Relaxed structures from a DFT study of these cases:
- a Si vacancy with added 2 H near the interface of amorphous SiO2 on amorphous InGaZnO4
- a Si vacancy near the interface of amorphous SiO2 on amorphous InGaZnO4

They can include metastable forms and reference structures, such as a clean host or a free molecule. Learned potentials proposed many of the starting structures, and made any amorphous part.

A periodic cell (Ga20H2In20O150Si34Zn20, charge +4), relaxed in r2SCAN:
246
Lattice="11 0 0 0 11 0 0 0 26.3236" pbc="T T T"
Si 9.313 10.095 0.074
O 4.746 10.266 0.111
O 7.629 9.977 0.161
O 6.748 1.895 0.447
O 9.756 0.555 0.515
Zn 0.473 5.802 0.525
O 1.571 7.48 0.524
Zn 8.838 2.157 0.623
O 4.672 3.749 0.586
Ga 6.285 0.156 0.73
O 2.19 2.51 0.733
O 2.083 10.399 0.843
In 5.423 5.8 0.878
O 9.558 6.023 0.966
O 10.013 9.047 1.133
O 6.621 7.496 1.152
In 8.615 7.582 1.843
Ga 0.951 8.77 1.853
Zn 3.05 3.876 1.952
O 1.094 4.752 2.148
In 1.925 1.024 2.192
O 9.062 3.265 2.176
O 6.07 10.816 2.512
O 4.326 5.436 2.662
Zn 4.65 9.405 2.68
Ga 10.723 3.65 2.828
O 2.757 8.483 2.843
O 10.995 7.543 3.073
O 5.997 2.889 3.176
O 0.734 10.251 3.191
O 0.46 2.045 3.304
O 3.154 2.538 3.448
O 3.534 10.952 3.36
Zn 7.851 2.587 3.472
O 8.159 8.577 3.625
Zn 3.723 7.009 3.698
Ga 5.572 4.567 3.782
Zn 0.845 5.951 3.766
Zn 7.482 10.347 3.805
O 7.029 5.692 3.915
In 5.051 1.244 4.028
Ga 2.281 9.849 4.146
O 8.56 0.932 4.188
O 5.155 8.269 4.309
O 10.377 4.609 4.44
In 10.65 0.641 4.618
In 9.968 8.261 4.742
O 2.42 6.171 4.904
Zn 6.877 7.473 4.858
Ga 2.549 2.208 5.175
O 6.286 10.938 5.287
O 4.793 4.612 5.448
In 8.424 4.988 5.355
O 1.698 0.574 5.458
O 7.336 3.198 5.556
O 2.607 9.075 5.747
O 8.624 7.004 5.838
O 10.01 10.022 5.76
O 4.225 1.836 5.953
Zn 5.128 9.393 5.982
O 0.199 7.234 6.145
O 1.831 3.605 6.163
Zn 10.889 3.751 6.214
In 7.928 1.239 6.303
O 10.141 1.925 6.285
Ga 3.159 4.949 6.276
Ga 1.979 7.468 6.311
Ga 5.653 3.547 6.753
O 6.264 8.018 6.979
O 9.509 4.831 7.256
In 2.111 10.553 7.307
O 3.107 6.477 7.382
Ga 9.983 6.722 7.476
O 6.195 1.904 7.577
O 4.294 10.177 7.57
O 6.596 4.929 7.695
Zn 9.917 9.976 7.676
Ga 4.598 0.998 7.755
O 3.963 3.984 7.812
O 7.907 10.727 7.903
Zn 5.426 6.531 8.079
Ga 7.467 8.865 8.097
Zn 10.527 1.804 8.255
O 9.215 8.242 8.272
O 0.319 0.057 8.427
O 2.841 1.312 8.424
O 8.658 2.26 8.372
O 1.633 8.787 8.354
Ga 2.541 3.131 8.601
Ga 7.993 4.02 8.583
O 0.357 6.247 8.741
O 0.696 3.325 8.853
Ga 7.132 1.158 9.232
In 2.266 7.043 9.336
O 4.455 7.527 9.474
Ga 10.771 4.77 9.621
O 5.24 0.628 9.66
O 8.924 5.024 9.849
O 6.865 8.91 9.842
In 4.798 9.555 9.809
O 6.902 3.044 9.902
Zn 0.844 9.645 9.924
O 3.339 3.164 10.386
Zn 5.216 3.787 10.455
O 6.092 5.636 10.792
O 3.088 5.826 10.779
O 2.899 10.148 10.769
O 10.308 10.302 10.816
O 7.796 0.502 10.883
In 3.134 1.157 10.942
O 1.306 8.113 11.106
Ga 7.905 5.791 11.231
In 8.39 9.436 11.189
Ga 4.652 6.686 11.303
O 9.773 2.498 11.36
O 0.373 4.992 11.366
Zn 2.231 4.301 11.557
O 8.854 7.308 11.717
Ga 10.574 0.885 11.784
In 7.763 2.418 11.826
O 1.26 1.623 11.898
O 4.72 8.491 11.999
O 5.678 2.693 12.198
In 0.199 6.912 12.403
Zn 10.248 3.95 12.596
O 7.893 4.476 12.569
In 2.64 8.984 12.708
O 3.588 1.358 13.051
O 4.454 5.62 13.079
O 7.518 9.317 13.23
O 9.83 0.044 13.321
O 5.918 0.293 13.437
Si 5.114 1.723 13.443
Ga 5.638 9.343 13.44
O 2.275 4.218 13.499
O 2.161 6.919 13.465
O 10.397 8.435 13.649
In 6.102 4.432 13.72
O 10.146 5.623 13.702
O 1.321 10.267 13.69
Zn 8.57 7.706 13.756
In 1.776 2.111 13.944
Si 3.032 5.609 13.949
O 6.763 6.632 13.858
O 8.144 2.046 14.023
Zn 7.847 0.12 14.072
O 10.719 2.787 14.088
Si 10.798 9.944 14.088
O 5.857 7.465 14.38
O 4.028 9.365 14.442
O 5.332 2.769 14.657
Si 9.358 2.6 14.968
Si 9.764 5.45 15.264
O 8.894 4.094 15.474
O 3.43 5.621 15.518
O 8.809 6.774 15.561
O 10.361 10.113 15.649
O 2.151 2.041 15.897
H 6.146 7.064 15.954
Si 4.052 9.752 16.049
O 0.088 5.461 16.143
O 9.701 1.634 16.21
O 5.396 10.658 16.161
H 8.113 6.817 16.263
O 7.895 10.831 16.323
O 2.747 10.545 16.53
Si 9.51 0.078 16.621
O 6.498 7.035 16.866
O 4.548 3.808 17.039
O 4.303 8.47 16.978
Si 2.451 1.05 17.116
Si 3.554 5.068 17.053
Si 6.512 0.21 17.184
O 6.322 1.799 17.366
O 2.084 4.731 17.64
Si 0.6 5.376 17.671
Si 5.213 7.434 17.83
Si 4.992 2.554 17.949
O 3.769 1.495 17.962
O 4.266 6.15 18.026
O 1.2 1.014 18.132
O 9.882 10.793 18.144
O 0.646 6.897 18.223
O 10.549 4.501 18.527
O 6.506 10.492 18.622
Si 10.896 0.723 19.03
O 5.839 8.038 19.195
O 10.023 2.047 19.338
O 5.372 3.068 19.433
O 2.639 8.056 19.55
Si 1.194 7.33 19.675
Si 10.31 3.553 19.819
Si 5.909 9.56 19.81
O 4.375 9.908 20.198
O 3.12 3.959 20.424
O 0.199 8.366 20.418
O 0.323 10.998 20.388
O 1.365 5.99 20.552
O 0.643 3.486 20.714
Si 4.7 3.826 20.682
O 9.093 4.122 20.745
Si 3.364 8.799 20.802
O 5.259 5.339 20.858
Si 1.782 4.537 21.095
O 6.737 9.734 21.179
Si 0.642 9.687 21.263
O 2.215 9.562 21.642
O 4.107 7.666 21.704
O 4.947 3.003 22.049
Si 5.036 6.394 22.061
Si 8.811 3.947 22.325
O 6.513 6.923 22.414
O 7.525 3.026 22.588
O 10.852 9.789 22.649
O 1.94 4.685 22.693
Si 6.763 10.341 22.704
O 6.073 0.799 22.801
O 8.933 8.014 22.865
Si 6.093 2.39 22.997
O 10.15 3.374 23.026
O 8.346 10.586 23.015
O 8.554 5.381 23.125
Si 7.867 6.878 23.244
O 4.385 5.58 23.337
Si 9.461 9.477 23.358
O 6.113 9.353 23.793
Si 2.943 5.043 23.889
O 5.755 2.788 24.542
Si 10.603 3.394 24.577
O 2.351 6.31 24.738
O 0.775 2.323 24.831
O 3.005 3.684 24.797
O 7.579 6.95 24.855
O 9.725 9.518 24.952
O 2.831 9.073 25.083
O 3.013 0.898 25.169
O 10.911 4.906 25.155
Si 2.285 2.358 25.433
O 9.188 3.141 25.377
In 8.713 5.258 25.58
In 6.169 8.459 25.606
Si 2.76 7.554 25.693
Si 3.148 10.447 25.917
Si 5.961 3.188 26.087
O 4.318 7.269 26.159
O 6.894 4.533 26.276

A periodic cell (Ga20H2In20O150Si34Zn20, charge +4), relaxed in r2SCAN:
246
Lattice="11 0 0 0 11 0 0 0 26.3236" pbc="T T T"
Si 9.32 10.094 0.079
O 4.752 10.265 0.117
O 7.636 9.976 0.166
O 9.763 0.554 0.519
O 6.755 1.894 0.451
Zn 0.479 5.801 0.529
O 1.577 7.479 0.529
Zn 8.844 2.155 0.628
O 4.678 3.748 0.59
Ga 6.291 0.155 0.735
O 2.197 2.509 0.738
O 2.09 10.398 0.847
In 5.43 5.799 0.883
O 9.564 6.023 0.971
O 10.02 9.046 1.139
O 6.627 7.495 1.157
In 8.62 7.582 1.847
Ga 0.958 8.77 1.857
Zn 3.058 3.874 1.956
In 1.932 1.023 2.196
O 9.069 3.263 2.181
O 1.1 4.75 2.152
O 6.077 10.816 2.517
O 4.333 5.435 2.666
Zn 4.657 9.404 2.685
Ga 10.73 3.649 2.832
O 2.763 8.482 2.848
O 0.002 7.542 3.079
O 6.004 2.888 3.181
O 0.741 10.25 3.196
O 0.467 2.043 3.308
O 3.54 10.951 3.365
O 3.161 2.537 3.452
Zn 7.858 2.586 3.477
O 8.166 8.576 3.63
Zn 3.731 7.008 3.701
Ga 5.579 4.566 3.786
Zn 0.852 5.949 3.769
Zn 7.489 10.345 3.809
O 7.036 5.691 3.919
In 5.058 1.242 4.033
O 8.567 0.931 4.193
Ga 2.287 9.848 4.151
O 5.161 8.268 4.314
O 10.384 4.608 4.444
In 10.657 0.64 4.623
In 9.975 8.26 4.746
O 2.428 6.168 4.907
Zn 6.883 7.472 4.862
Ga 2.556 2.207 5.179
O 6.293 10.937 5.292
In 8.431 4.987 5.36
O 1.705 0.572 5.463
O 4.801 4.611 5.453
O 7.344 3.197 5.56
O 8.631 7.002 5.843
O 2.612 9.073 5.752
O 10.017 10.021 5.764
O 4.232 1.835 5.958
Zn 5.136 9.391 5.988
O 0.205 7.233 6.15
O 1.838 3.604 6.167
Zn 10.896 3.75 6.218
In 7.936 1.238 6.309
O 10.149 1.924 6.289
Ga 3.167 4.947 6.281
Ga 1.987 7.463 6.31
Ga 5.66 3.546 6.758
O 6.272 8.017 6.984
O 9.517 4.829 7.261
In 2.117 10.552 7.312
O 3.112 6.476 7.385
Ga 9.989 6.721 7.481
O 6.202 1.903 7.582
O 4.3 10.176 7.575
O 6.603 4.927 7.7
Zn 9.923 9.976 7.681
Ga 4.605 0.997 7.76
O 3.97 3.983 7.817
O 7.914 10.726 7.908
Zn 5.435 6.53 8.085
Ga 7.474 8.864 8.103
Zn 10.534 1.803 8.26
O 9.222 8.242 8.277
O 0.325 0.057 8.432
O 2.847 1.311 8.428
O 8.664 2.258 8.376
O 1.641 8.789 8.364
Ga 2.548 3.13 8.606
Ga 8 4.018 8.588
O 0.364 6.246 8.745
O 0.703 3.324 8.858
Ga 7.138 1.157 9.237
In 2.273 7.043 9.339
O 4.461 7.526 9.478
Ga 10.778 4.769 9.626
O 5.247 0.627 9.664
O 6.872 8.909 9.847
In 4.804 9.554 9.815
O 6.909 3.043 9.908
O 8.93 5.023 9.854
Zn 0.849 9.645 9.93
O 3.345 3.163 10.391
Zn 5.223 3.785 10.46
O 6.098 5.636 10.796
O 3.094 5.825 10.783
O 2.907 10.147 10.777
O 10.314 10.302 10.823
O 7.803 0.501 10.888
In 3.141 1.157 10.95
O 1.312 8.112 11.111
Ga 7.912 5.79 11.236
In 8.396 9.435 11.195
Ga 4.658 6.685 11.308
O 9.779 2.497 11.366
O 0.379 4.992 11.37
Zn 2.237 4.3 11.562
O 8.86 7.307 11.723
Ga 10.581 0.885 11.791
In 7.769 2.417 11.832
O 1.266 1.623 11.905
O 4.727 8.49 12.004
O 5.684 2.692 12.204
In 0.205 6.911 12.408
Zn 10.255 3.95 12.601
O 7.899 4.476 12.574
In 2.647 8.983 12.714
O 3.594 1.358 13.058
O 4.461 5.62 13.083
O 7.525 9.316 13.236
O 9.836 0.043 13.327
O 5.925 0.293 13.443
Si 5.121 1.723 13.45
Ga 5.644 9.342 13.445
O 2.281 4.219 13.503
O 2.168 6.919 13.47
In 6.108 4.432 13.725
O 10.152 5.622 13.707
O 10.402 8.434 13.655
O 1.326 10.265 13.695
Zn 8.576 7.704 13.761
O 6.769 6.631 13.865
O 8.15 2.045 14.028
In 1.783 2.113 13.95
Si 3.038 5.609 13.954
Zn 7.853 0.119 14.078
O 10.726 2.787 14.093
Si 10.803 9.942 14.094
O 5.862 7.465 14.386
O 4.035 9.364 14.447
O 5.34 2.769 14.662
Si 9.364 2.599 14.973
Si 9.771 5.449 15.269
O 8.901 4.093 15.479
O 3.437 5.62 15.523
O 8.815 6.772 15.566
O 10.367 10.111 15.655
O 2.156 2.042 15.903
H 6.153 7.069 15.959
O 0.095 5.459 16.148
Si 4.058 9.751 16.054
O 9.708 1.633 16.215
O 5.402 10.658 16.166
H 8.119 6.814 16.269
O 7.901 10.83 16.329
O 2.752 10.546 16.534
Si 9.517 0.076 16.627
O 6.504 7.037 16.871
O 4.556 3.807 17.044
O 4.309 8.471 16.984
Si 2.457 1.05 17.121
Si 3.561 5.068 17.057
Si 6.518 0.209 17.189
O 6.328 1.798 17.372
O 2.091 4.731 17.645
Si 0.607 5.375 17.675
Si 5.219 7.435 17.835
O 3.775 1.495 17.967
Si 4.999 2.554 17.954
O 4.272 6.15 18.031
O 1.206 1.014 18.138
O 9.889 10.793 18.15
O 0.652 6.897 18.227
O 10.556 4.5 18.532
O 6.511 10.492 18.628
Si 10.902 0.723 19.036
O 5.845 8.037 19.201
O 10.029 2.046 19.343
O 5.378 3.067 19.439
O 2.645 8.055 19.555
Si 1.2 7.329 19.68
Si 10.317 3.552 19.823
Si 5.915 9.56 19.816
O 4.38 9.907 20.204
O 3.127 3.96 20.429
O 0.205 8.366 20.423
O 0.33 10.998 20.393
O 1.369 5.989 20.556
O 0.65 3.485 20.719
Si 4.706 3.825 20.687
O 9.1 4.122 20.75
Si 3.369 8.798 20.807
O 5.266 5.338 20.864
Si 1.789 4.537 21.1
O 6.743 9.733 21.185
Si 0.648 9.687 21.268
O 2.221 9.561 21.647
O 4.113 7.665 21.709
O 4.953 3.002 22.053
Si 5.043 6.393 22.066
Si 8.817 3.946 22.33
O 6.52 6.923 22.418
O 7.532 3.025 22.591
O 1.946 4.685 22.698
O 10.857 9.788 22.654
Si 6.769 10.34 22.71
O 6.079 0.798 22.807
O 8.94 8.012 22.87
Si 6.099 2.39 23.002
O 10.157 3.373 23.031
O 8.351 10.584 23.021
O 8.559 5.38 23.13
Si 7.873 6.877 23.249
O 4.391 5.579 23.342
Si 9.467 9.475 23.363
O 6.118 9.351 23.798
Si 2.95 5.042 23.893
O 5.763 2.788 24.546
Si 10.61 3.393 24.581
O 2.358 6.309 24.744
O 0.782 2.322 24.836
O 3.011 3.683 24.801
O 7.584 6.949 24.86
O 9.732 9.516 24.957
O 2.838 9.072 25.088
O 3.02 0.897 25.173
O 10.918 4.905 25.16
Si 2.292 2.357 25.438
O 9.195 3.14 25.382
In 8.72 5.257 25.584
In 6.175 8.458 25.611
Si 2.766 7.553 25.698
Si 3.155 10.446 25.922
Si 5.968 3.188 26.092
O 4.324 7.268 26.164
O 6.901 4.532 26.282

A periodic cell (Ga20H2In20O150Si34Zn20, charge +2, net moment 2 μB), relaxed in r2SCAN:
246
Lattice="11 0 0 0 11 0 0 0 26.3236" pbc="T T T"
Si 9.322 10.119 0.085
O 4.748 10.305 0.077
O 7.628 9.996 0.166
O 6.724 1.92 0.407
O 9.766 0.584 0.451
Zn 0.472 5.812 0.547
O 1.566 7.499 0.503
Zn 8.842 2.18 0.604
O 4.648 3.784 0.571
Ga 6.284 0.182 0.719
O 2.18 2.532 0.731
O 2.091 10.438 0.822
In 5.414 5.828 0.911
O 9.571 6.057 0.983
O 6.654 7.499 1.135
O 10.02 9.069 1.142
In 8.647 7.605 1.874
Ga 0.928 8.774 1.858
Zn 3.028 3.907 1.966
In 1.916 1.04 2.192
O 9.072 3.295 2.162
O 1.096 4.778 2.172
O 6.063 10.826 2.491
O 4.322 5.448 2.68
Zn 4.634 9.42 2.664
Ga 10.719 3.662 2.835
O 2.735 8.494 2.808
O 10.98 7.548 3.083
O 6.008 2.887 3.167
O 0.733 10.274 3.167
O 0.483 2.069 3.319
O 3.523 10.973 3.341
Zn 7.872 2.56 3.438
O 3.164 2.579 3.459
O 8.165 8.572 3.65
Zn 3.687 7.034 3.72
Ga 5.577 4.558 3.779
Zn 0.835 5.973 3.83
Zn 7.46 10.339 3.806
O 7.034 5.678 3.909
In 5.059 1.246 4.017
Ga 2.272 9.852 4.123
O 8.564 0.905 4.183
O 5.141 8.277 4.253
O 10.402 4.601 4.471
In 10.646 0.651 4.614
Zn 6.859 7.458 4.833
In 9.969 8.245 4.778
O 2.424 6.188 4.932
Ga 2.557 2.221 5.168
O 6.251 10.939 5.276
O 1.719 0.591 5.431
In 8.437 4.977 5.351
O 4.806 4.615 5.46
O 7.333 3.201 5.563
O 2.605 9.062 5.706
O 10.152 9.992 5.79
O 4.241 1.883 5.939
O 8.625 6.984 5.857
Zn 5.094 9.396 5.925
O 0.209 7.127 6.124
O 10.152 1.935 6.245
Ga 3.175 5.001 6.23
In 7.958 1.24 6.3
O 1.907 3.589 6.298
Zn 10.903 3.73 6.251
Ga 1.942 7.546 6.493
Ga 5.698 3.533 6.729
O 6.22 8.004 6.914
O 9.492 4.804 7.289
In 2.05 10.54 7.266
O 3.13 6.421 7.414
Ga 9.968 6.696 7.465
O 4.251 10.187 7.523
O 6.201 1.871 7.561
Ga 4.576 1.008 7.69
O 6.612 4.92 7.699
Zn 9.905 9.966 7.711
O 7.918 10.679 7.847
O 4.088 3.953 7.941
Zn 5.403 6.546 8.034
Ga 7.453 8.836 7.998
Zn 10.506 1.755 8.232
O 1.646 8.652 8.194
O 2.808 1.312 8.346
O 9.187 8.204 8.272
O 0.335 0.026 8.429
O 8.624 2.199 8.384
Ga 2.481 3.13 8.466
Ga 8.017 3.979 8.577
O 0.648 3.309 8.791
O 0.34 6.235 8.767
Ga 7.096 1.196 9.24
In 2.255 6.996 9.386
O 4.407 7.575 9.421
O 5.163 0.654 9.621
Ga 10.783 4.734 9.622
O 6.789 8.895 9.73
In 4.751 9.59 9.657
O 6.816 3.089 9.878
Zn 5.077 3.953 9.882
O 8.941 4.929 9.915
Zn 0.869 9.611 9.894
O 3.244 3.144 10.294
O 6.082 5.703 10.594
O 2.831 10.119 10.663
O 10.212 10.171 10.744
In 3.094 1.148 10.783
O 3.213 5.818 10.805
O 7.715 0.501 10.899
In 8.301 9.41 11.043
O 1.308 8.047 11.12
Ga 7.836 5.737 11.191
Ga 4.73 6.781 11.208
O 0.515 4.924 11.326
O 9.708 2.445 11.357
Ga 10.422 0.772 11.633
Zn 2.399 4.276 11.602
O 8.688 7.3 11.678
O 1.171 1.385 11.818
In 7.686 2.484 11.777
O 4.712 8.576 11.93
O 5.577 2.63 12.164
In 0.325 6.785 12.432
Zn 10.555 3.734 12.53
O 7.674 4.543 12.626
In 2.616 8.994 12.593
O 3.549 1.154 12.944
O 4.689 5.966 13.188
O 7.385 9.207 13.296
Ga 5.558 9.464 13.326
O 9.804 10.907 13.282
O 5.915 0.288 13.417
Si 5.028 1.664 13.385
O 2.568 4.335 13.489
O 2.232 7.017 13.498
In 5.86 4.293 13.581
O 10.226 5.438 13.61
Zn 8.545 7.687 13.596
O 10.428 8.302 13.638
O 1.296 10.219 13.776
Zn 7.854 0.073 13.942
In 1.669 1.496 13.888
Si 3.185 5.759 13.938
O 8.183 1.973 13.967
O 10.825 2.603 14.074
Si 10.746 9.821 14.081
O 4.067 9.263 14.424
O 5.19 2.665 14.64
Si 9.428 2.464 14.898
Si 9.67 5.354 15.117
O 8.429 6.483 15.123
O 9 3.935 15.451
O 3.567 5.764 15.517
O 10.266 9.958 15.637
O 2.158 1.825 15.793
H 7.769 6.646 15.85
Si 4.09 9.668 16.022
O 5.366 10.653 16.144
O 9.738 1.498 16.156
O 10.825 5.7 16.165
O 7.855 10.787 16.373
O 2.757 10.383 16.55
Si 9.473 10.975 16.614
O 4.409 8.386 16.925
O 4.388 3.759 17.016
Si 3.565 5.135 17.01
O 6.762 7.19 17.021
Si 2.449 0.918 17.067
Si 6.469 0.214 17.174
O 6.266 1.805 17.333
O 2.031 4.965 17.506
Si 0.499 5.486 17.617
H 7.472 7.319 17.662
Si 5.318 7.428 17.834
O 3.739 1.413 17.934
Si 4.911 2.526 17.908
O 7.591 4.431 18.016
O 4.442 6.095 17.995
O 1.203 0.895 18.09
O 9.876 10.711 18.138
O 0.482 6.966 18.273
O 10.592 4.471 18.486
O 6.425 10.52 18.629
O 7.472 5.264 18.879
Si 10.901 0.659 18.995
O 5.834 8.062 19.238
O 10.061 2.013 19.261
O 5.304 3.058 19.387
O 2.558 8.024 19.558
Si 1.097 7.331 19.714
Si 10.355 3.508 19.773
Si 5.85 9.599 19.835
O 4.297 9.89 20.183
O 3.118 4.034 20.395
O 0.313 10.978 20.382
O 1.26 5.965 20.544
O 0.131 8.362 20.493
O 0.681 3.43 20.679
Si 4.691 3.832 20.657
O 9.139 4.06 20.703
O 5.293 5.328 20.845
Si 3.311 8.766 20.798
Si 1.761 4.537 21.089
O 6.673 9.804 21.194
Si 0.608 9.694 21.304
O 4.079 7.63 21.669
O 2.182 9.528 21.662
O 4.942 2.989 22.008
Si 5.039 6.383 22.048
Si 8.827 3.949 22.291
O 6.5 6.951 22.393
O 7.524 3.038 22.532
O 1.932 4.702 22.676
O 10.828 9.838 22.685
Si 6.738 10.367 22.742
O 8.912 8.042 22.833
O 6.058 0.83 22.863
Si 6.093 2.428 22.994
O 10.164 3.402 23.011
O 8.558 5.408 23.006
O 8.325 10.605 23.019
Si 7.869 6.88 23.211
O 4.382 5.559 23.306
Si 9.431 9.493 23.379
O 6.094 9.354 23.8
Si 2.931 5.061 23.883
O 5.757 2.89 24.515
Si 10.576 3.437 24.583
O 2.373 6.358 24.699
O 0.745 2.353 24.837
O 2.978 3.706 24.785
O 7.586 6.929 24.818
O 9.689 9.481 24.965
O 2.997 0.931 25.142
O 2.834 9.102 25.07
O 10.914 4.934 25.161
O 9.135 3.182 25.328
Si 2.256 2.381 25.434
In 8.716 5.278 25.634
In 6.197 8.47 25.617
Si 2.763 7.585 25.688
Si 3.15 10.481 25.902
Si 5.946 3.233 26.085
O 4.319 7.295 26.163
O 6.881 4.569 26.302

A periodic cell (Ga20H2In20O150Si34Zn20, charge +3, net moment 1 μB), relaxed in r2SCAN:
246
Lattice="11 0 0 0 11 0 0 0 26.3236" pbc="T T T"
Si 9.302 10.132 0.091
O 7.608 9.995 0.176
O 4.693 10.289 0.154
O 6.706 1.92 0.409
O 9.74 0.584 0.515
Zn 0.457 5.801 0.533
O 1.547 7.485 0.497
Zn 8.821 2.189 0.597
O 4.633 3.777 0.575
Ga 6.259 0.184 0.709
O 2.146 2.524 0.749
O 2.02 10.42 0.838
In 5.397 5.824 0.894
O 9.556 6.047 0.987
O 6.628 7.503 1.137
O 10.005 9.064 1.133
Ga 0.895 8.785 1.814
In 8.625 7.601 1.857
Zn 3.023 3.899 1.955
In 1.872 1.039 2.208
O 9.076 3.302 2.163
O 1.088 4.779 2.178
O 6.041 10.861 2.494
Zn 4.615 9.438 2.607
O 4.314 5.448 2.676
Ga 10.715 3.672 2.845
O 2.725 8.484 2.771
O 10.972 7.569 3.082
O 6.002 2.897 3.183
O 0.7 10.272 3.205
O 0.471 2.086 3.383
Zn 7.861 2.579 3.417
O 3.48 10.972 3.352
O 3.152 2.581 3.466
O 8.156 8.594 3.629
Zn 3.696 7.041 3.69
Ga 5.569 4.571 3.777
Zn 0.832 5.996 3.803
Zn 7.454 10.358 3.766
O 7.021 5.698 3.907
In 5.021 1.257 3.995
Ga 2.262 9.79 4.083
O 8.562 0.935 4.19
O 5.127 8.306 4.231
O 10.407 4.605 4.492
In 10.628 0.648 4.641
Zn 6.852 7.489 4.816
In 9.958 8.286 4.764
O 2.413 6.228 4.917
Ga 2.532 2.233 5.174
In 8.435 5.002 5.327
O 6.245 10.95 5.259
O 1.632 0.657 5.505
O 4.799 4.617 5.463
O 7.334 3.22 5.588
O 2.588 9.094 5.705
O 8.626 7.008 5.842
O 10.018 10.037 5.812
O 4.216 1.866 5.935
Zn 5.072 9.406 5.909
O 0.206 7.196 6.125
In 7.856 1.196 6.25
Ga 3.161 5.032 6.182
O 1.913 3.621 6.305
Zn 10.916 3.783 6.285
O 10.081 1.983 6.365
Ga 1.946 7.568 6.503
Ga 5.708 3.558 6.743
O 6.216 8.032 6.902
O 9.496 4.858 7.276
In 2.056 10.554 7.279
O 3.136 6.418 7.404
Ga 9.966 6.748 7.451
O 4.25 10.193 7.521
O 6.203 1.867 7.56
Ga 4.558 1.019 7.673
O 6.624 4.961 7.689
Zn 9.889 9.999 7.746
O 7.877 10.737 7.894
O 4.152 3.941 7.974
Zn 5.378 6.555 7.997
Ga 7.431 8.857 8.009
O 1.672 8.664 8.205
Zn 10.604 1.776 8.321
O 8.725 2.3 8.302
O 9.168 8.24 8.269
O 2.802 1.331 8.361
O 0.339 0.028 8.45
Ga 2.531 3.162 8.487
Ga 8.065 4.08 8.518
O 0.688 3.362 8.789
O 0.343 6.272 8.753
Ga 7.021 1.093 9.245
In 2.265 7.001 9.398
O 4.428 7.546 9.42
O 5.144 0.645 9.616
Ga 10.81 4.781 9.634
O 6.78 8.921 9.736
In 4.733 9.569 9.668
O 6.949 3.014 9.805
Zn 5.151 3.886 9.915
O 8.962 4.959 9.905
Zn 0.873 9.588 9.921
O 3.281 3.142 10.309
O 6.08 5.619 10.614
O 2.837 10.106 10.662
O 10.203 10.156 10.731
In 3.076 1.14 10.777
O 3.196 5.833 10.828
O 7.724 0.481 10.879
O 1.321 8.037 11.143
In 8.296 9.394 11.079
Ga 7.845 5.722 11.198
Ga 4.743 6.748 11.212
O 9.748 2.416 11.314
O 0.536 4.921 11.333
Zn 2.427 4.266 11.615
Ga 10.441 0.739 11.651
O 8.624 7.305 11.689
O 1.185 1.357 11.819
In 7.737 2.439 11.78
O 4.733 8.559 11.918
O 5.618 2.641 12.103
Zn 10.562 3.72 12.515
In 0.394 6.757 12.488
O 7.73 4.503 12.606
In 2.641 8.987 12.609
O 3.569 1.178 12.913
O 4.721 5.951 13.179
Si 5.057 1.672 13.332
O 7.4 9.207 13.321
Ga 5.574 9.464 13.316
O 9.806 10.881 13.279
O 5.936 0.292 13.367
O 2.581 4.337 13.497
O 2.278 7.017 13.524
In 5.918 4.297 13.569
O 10.235 5.424 13.607
Zn 8.554 7.674 13.613
O 10.439 8.283 13.63
O 1.304 10.207 13.775
In 1.694 1.48 13.895
Zn 7.849 0.055 14.027
O 8.21 1.951 13.953
O 10.844 2.582 14.047
Si 3.225 5.747 13.95
Si 10.754 9.802 14.081
O 4.082 9.271 14.409
O 5.232 2.666 14.59
Si 9.456 2.445 14.888
Si 9.68 5.339 15.119
O 8.42 6.448 15.117
O 9.023 3.911 15.442
O 3.62 5.751 15.518
O 10.268 9.93 15.634
O 2.186 1.808 15.793
H 7.779 6.632 15.86
Si 4.112 9.659 16.017
O 9.773 1.475 16.137
O 5.386 10.65 16.124
O 10.832 5.7 16.161
O 7.867 10.794 16.353
O 2.778 10.365 16.55
Si 9.491 10.96 16.613
O 4.447 8.37 16.902
O 4.392 3.739 17.014
Si 3.585 5.125 17.015
O 6.796 7.178 17.031
Si 2.464 0.899 17.072
Si 6.478 0.208 17.173
O 6.272 1.797 17.336
O 2.045 4.975 17.49
Si 0.509 5.486 17.616
H 7.499 7.288 17.684
Si 5.344 7.415 17.831
O 3.75 1.394 17.943
Si 4.916 2.515 17.918
O 7.607 4.412 17.984
O 4.467 6.083 17.996
O 1.207 0.875 18.078
O 9.878 10.701 18.138
O 0.482 6.961 18.277
O 10.606 4.462 18.478
O 6.435 10.502 18.62
O 7.448 5.213 18.87
Si 10.907 0.653 18.993
O 10.066 2.008 19.246
O 5.846 8.052 19.238
O 5.305 3.056 19.393
O 2.555 8.007 19.564
Si 1.09 7.326 19.722
Si 10.361 3.501 19.765
Si 5.852 9.588 19.832
O 4.296 9.876 20.169
O 3.117 4.057 20.38
O 0.317 10.981 20.382
O 0.127 8.365 20.495
O 1.236 5.961 20.559
O 0.684 3.418 20.675
Si 4.686 3.839 20.656
O 9.142 4.055 20.695
Si 3.31 8.758 20.797
O 5.302 5.328 20.858
Si 1.756 4.533 21.085
O 6.663 9.798 21.198
Si 0.609 9.695 21.304
O 4.076 7.628 21.678
O 2.183 9.527 21.661
O 4.919 2.994 22.009
Si 5.035 6.381 22.059
Si 8.82 3.951 22.279
O 6.49 6.959 22.418
O 7.506 3.056 22.527
O 1.932 4.677 22.676
O 10.826 9.845 22.686
Si 6.727 10.376 22.739
O 6.049 0.838 22.85
O 8.909 8.053 22.849
Si 6.078 2.436 22.985
O 10.151 3.394 23.007
O 8.562 5.412 23.002
O 8.314 10.613 23.014
Si 7.871 6.882 23.212
O 4.375 5.554 23.317
Si 9.427 9.51 23.376
O 6.075 9.384 23.819
Si 2.923 5.046 23.882
O 5.741 2.886 24.512
Si 10.558 3.425 24.577
O 2.355 6.342 24.697
O 0.722 2.339 24.848
O 2.957 3.696 24.802
O 7.589 6.928 24.825
O 9.68 9.524 24.966
O 2.807 9.096 25.085
O 2.971 0.918 25.178
O 10.896 4.921 25.162
O 9.114 3.173 25.32
Si 2.231 2.374 25.446
In 8.705 5.27 25.626
In 6.192 8.455 25.604
Si 2.744 7.57 25.681
Si 3.106 10.467 25.93
Si 5.929 3.23 26.078
O 4.303 7.289 26.154
O 6.867 4.565 26.302
